1. C2H5 adsorbed on Ir(111) precovered with 11.6 F per nm², 1.03 nm² cell: rev-vdW-DF2 d_min(C–Ir), adsorbate C to surface Ir 2.12 Å, d_min(H–Ir), adsorbate H to surface Ir 1.86 Å, longest C-H bond length in the adsorbate 1.19 Å, carbon–carbon bond length in the adsorbate 1.50 Å